Formula & Case & Method & Remark & Result \\
\hline
missing N atom near the interface of an Al$_2$SiO$_5$ film on GaN(0001) & 0.8 Å into GaN from interface 2, N-polarity (000$\bar{1}$) face of GaN touching Al$_2$SiO$_5$, 3 bonds to Ga and 1 to Si & HSE06 hybrid DFT & one site in one model; this method missed its lab check & one third of the trace of the 69Ga hyperfine tensor A, atom with the most spin, charge state 0 2210.9 MHz \\
O vacancy with added F near the interface of SiO$_2$ on the polar faces of GaN & GaN(000$\bar{1}$)/a-SiO$_2$, N face, interface 2, distance 1.4 Å into a-SiO$_2$ & HSE06 hybrid DFT & one site in one model; this method missed its lab check & one third of the trace of the 69Ga hyperfine tensor A, atom with the most spin, charge state 0 6456.3 MHz \\
near-interface As vacancy at Al$_2$O$_3$ on As-terminated GaAs(001) & 3.6 Å into the GaAs from interface 1, the upper As-terminated (001) face of GaAs against Al2O3, at a site bonded to 4 Ga & HSE06 hybrid DFT & one site in one model; this method missed its lab check & one third of the trace of the 69Ga hyperfine tensor A, atom with the most spin, charge state +2 1111.5 MHz \\